Formula	Symmetry	Case	Functional	Remark	Result
Ta<sub>3</sub>NbS<sub>7</sub>Se	P3m1	neutral sulfur monovacancy (V<sub>S</sub>) (site 7 of 7), 36-atom cell	PBE+D3(BJ)	doubtful	D(E) averaged from about 0.4 eV below to about 0.4 eV above E<sub>F</sub> 0.587 states/eV per atom
Mo3ReS8	-	sheet	PBE+SOC	-	D(E) averaged from about 0.4 eV below to about 0.4 eV above E<sub>F</sub> 0.297 states/eV per atom
IrCuAl<sub>2</sub>	Cmme	iron at the aluminum position (Fe<sub>Al</sub>) (12-fold site), 1 in 16	DFT (PBE)	-	D(E) averaged from about 0.4 eV below to about 0.4 eV above E<sub>F</sub> 0.198 states/eV per atom; spin polarization near E<sub>F</sub> -39.24 %; cell spin magnetic moment 3.835 μ_B; largest on-site spin moment 2.811 μ_B
Sr<sub>2</sub>Ni<sub>2</sub>SiGe	Pmm2	iron at the nickel position (Fe<sub>Ni</sub>) (next to 2 Ge and 1 Si), 12.5% Fe	DFT (r2SCAN)	-	D(E) averaged from about 0.4 eV below to about 0.4 eV above E<sub>F</sub> 0.714 states/eV per atom; spin polarization near E<sub>F</sub> 7.09 %; cell spin magnetic moment 1.019 μ_B; largest on-site spin moment 2.526 μ_B
PtSeTe	P-3m1	-	DFT (LDA)	-	D(E) averaged from about 0.4 eV below to about 0.4 eV above E<sub>F</sub> 0.384 states/eV per atom
TaW<sub>2</sub>MoP<sub>4</sub>	Pmm2	-	DFT (r2SCAN)	-	D(E) averaged from about 0.4 eV below to about 0.4 eV above E<sub>F</sub> 0.381 states/eV per atom
ordered Ba<sub>0.5</sub>Sr<sub>0.5</sub>Si<sub>2</sub>	P2/m	potassium at the barium position (K<sub>Ba</sub>), 1 in 4	DFT (PBEsol)	-	D(E) averaged from about 0.4 eV below to about 0.4 eV above E<sub>F</sub> 0.287 states/eV per atom
MoSi<sub>3</sub>C<sub>4</sub>	Cm	-	DFT (r2SCAN)	-	D(E) averaged from about 0.4 eV below to about 0.4 eV above E<sub>F</sub> 0.191 states/eV per atom